Calculated properties

Calculations on the ordered Hg0.5Zn0.5S(11-20) surface (P3m1) (7.9 Å slab) with HSE06@PBE yield a CBM depth below vacuum of 4.07 eV.
With DFT-LDA, we obtain for the ordered In0.5Ga0.25Al0.25N(11-20) surface (P3m1) (5.1 Å slab) a CBM depth below vacuum of 4.99 eV.